Calculated properties

CrRuIrGa(110) surface (F$\bar{4}$3m), 4.2 Å film | BEEF-vdW (remark: not the ground state; doubtful) | density of electronic states g(E) within roughly 0.2 eV on either side of the Fermi level: 1.022 states/eV per atom
MgTiAu4 (Cmmm) | DFT-r2SCAN | density of electronic states g(E) within roughly 0.2 eV on either side of the Fermi level: 0.349 states/eV per atom
MnSnS4 (P2/m), sheet, 3 layers | rVV10 | density of electronic states g(E) within roughly 0.2 eV on either side of the Fermi level: 0.159 states/eV per atom | DOS spin polarization near E$_{F}$: 0.56 % | highest spin magnetic moment among all atomic sites: 2.860 Bohr magnetons
La$_{2}$Rh$_{2}$Au (Cmmm) | DFT-r2SCAN | density of electronic states g(E) within roughly 0.2 eV on either side of the Fermi level: 0.594 states/eV per atom